r²SCAN run on monoclinic ZrO₂, space group P21/c, with Sr on 6.25% and Nb on 12.5% of cation sites, σ = 0, single SQS configuration, Zr₂₆Nb₄Sr₂O₆₄ (remark: not checked against measurements) finished: short lattice constant of the pseudocubic cell = 5.169 angstrom, intermediate pseudocubic lattice constant = 5.240 angstrom, largest pseudocubic lattice parameter = 5.325 angstrom
r²SCAN run on niobium trialuminide (I4/mmm, tetragonal), Cl diffusing interstitially, Cl adjacent to 3 Al and 2 Nb at the highest saddle of the three-dimensional diffusion path, with host Al shifted out of lattice positions finished: lower vibrational energy ħω of Cl perpendicular to the migration path (host atoms fixed) = 49 meV, vibrational quantum of Cl for the higher of two modes orthogonal to the reaction coordinate (rigid host) = 54 meV
rev-vdW-DF2//r2SCAN+rVV10 run on Hf(NMe2)4 adsorbed on GaAs(110), with one OH on each top Ga and one H on each top As, coverage 0.74 per nm², reacted: HfC8H26N4 (with H2 from the surface, on O) (remark: not checked against measurements; the surface is metastable, as it has a lower form; other products may be lower) finished: energy change on reactive adsorption of the gas-phase molecule (negative if exothermic) = -3.76 eV
LAK on r2SCAN geometries run on amorphous oxide with a metal composition of In:Ga:Zn = 1:4:1, O atom (bonded to 3 Ga; 3.46 Å from the defect) at interstitial H (charge -1; as a hydroxyl; nearest metals Ga at 2.4 Å, Ga at 2.4 Å, Ga at 2.5 Å, In at 2.6 Å and Ga at 2.8 Å) (remark: such values missed their lab check; a learned potential made the glass; metals trap two of the electrons, and in HSE06 such forms are almost never as stable as charge +1; includes a lasting rearrangement of the glass) finished: oxygen-17 quadrupolar coupling C_Q = 5.81 MHz